Computed values

At the PET-MAD-S 1.6 (machine-learned potential) level, a substitutional In impurity at the Ga site (InGa) (13-fold site) in Ga4Pd2PtBa (R-3m) (on 1 of 16 sublattice sites) shows a substitution energy of 0.10 eV.

According to BEEF-vdW, Se substituting for As (site 4 of 4) in In2Ga3AlAs6 (Pmm2) (1 in 12) (remark: doubtful: it includes the strain energy of another functional's geometry) has a substitution energy of -0.13 eV.

At the r2SCAN+rVV10 level, a substitutional Cl impurity at the Se site (ClSe) (site 4 of 4) in Pt2SnTiSe8 (P-1) (on 1 of 16 sublattice sites) shows a substitution energy of -1.12 eV.

At the GGA-PBEsol level, V substituting for Cr in Ag2Cr2O7 (C2/m) (1 in 6) (remark: doubtful) shows a substitution energy of -0.96 eV.

At the HSE level, a substitutional Al impurity at the Ga site (AlGa) (site 4 of 4) in Ga9TiSc2 (P4/mmm) (on 1 of 18 sublattice sites) shows a substitution energy of -0.03 eV.

According to PET-OMat-S (machine-learned potential), Cu substituting for Ga in Mg2Zn3Ga4 (Fmmm) (1 in 16) has a substitution energy of -0.07 eV.

At the PET-OMat-S (machine-learned potential) level, a substitutional vanadium impurity at the Ti site in r-Al2Ti (on 1 of 8 sublattice sites) shows a substitution energy of 0.74 eV.

At the r²SCAN level, a substitutional Sn impurity at the Zn site (SnZn) in ZnNiMg4 (Fmmm) (on 1 of 4 sublattice sites) shows a substitution energy of -0.16 eV.